Computed values

Li2Cu5Si4O14 [P-1] was studied in r2SCAN+U with the gap of HSE06, with independent particles, where its imaginary refractive index k of the film at 248 nm equals 0.30 and its 248 nm refractive index (RI) of the film equals 1.95.

Within r2SCAN with the gap of HSE06, with independent particles, BaRuO4 [I41/a] is found to have an imaginary refractive index k of the film at 248 nm of 0.97 and a 248 nm refractive index (RI) of the film of 2.23.